Computed values

Calculations on the reaction cyclo[C(CH3)(NCH3)N(CH3)Si]* → SiN(C(CH3)(NCH3))(CH3)* on Ru(10-11) with harmonic transition-state theory on RPBE//rev-vdW-DF2 (remark: DFT didn't follow the whole path) yield a log10 of the backward rate constant in s⁻¹ (300 °C) of 6.2.
Calculations on the reaction CH3CCH2* → CH3CCH* + H* on Mo(110) with harmonic transition-state theory on r²SCAN+rVV10//rev-vdW-DF2 (remark: the same calculation in rev-vdW-DF2 missed its lab check on barriers; no saddle, as the path falls straight to the products) yield a log10 of the backward rate constant in s⁻¹ (300 °C, per site at unit coverages) of 1.2.
With harmonic transition-state theory on optB88-vdW//rev-vdW-DF2, we obtain for the elementary step *SiClN(CH3)2 → *SiN(CH3)2 + *Cl on the Si/Ti-terminated (131) facet of TiSi2 (C54 structure, a < b < c) (remark: the same calculation in rev-vdW-DF2 missed its lab check on barriers; no saddle, as the path falls straight to the products; a reactant or product has no intact minimum) a log10 of the backward rate constant in s⁻¹ (300 °C, per site at unit coverages) of 7.4.
With harmonic transition-state theory on optB88-vdW//rev-vdW-DF2, we obtain for the surface reaction Al(CH3)2(ads) + RhF6(ads) → Al(CH3)2F(ads) + RhF5(ads) on Rh(111) (remark: the same calculation in rev-vdW-DF2 missed its lab check on barriers; the saddle is only one stage's, and another may be higher; DFT didn't follow the whole path) a log10 of the backward rate constant in s⁻¹ (300 °C, per site at unit coverages) of -8.4.